compound & case & method & remark & segregation energy from a substitutional site in bulk CoSi2 (negative if bound) [eV] \\
\hline
Si-site Sn at the coincidence heterointerface of CoSi$_2$(111) (Si termination) with Si$_3$N$_4$(0001) (β phase) & solute occupying the most open Si site, one per 0.49 nm², surface cells matched 4:1, rotated by 0°, Si$_3$N$_4$ strained -1.2% and -1.2% & r2SCAN & not checked against measurements; an idealized interface, with no sites tried inside the Si3N4; depends on the coverage, as the cell is narrow & -0.12 \\